Task: estimate the HSE result for a (010) slab of actinium lanthanum sulfide (AcLaS$_4$) (about 8 Å thick (on the ordered crystal's own axes), with Lu for the outermost Ac).
Answer: calculated smallest direct gap 2.235 eV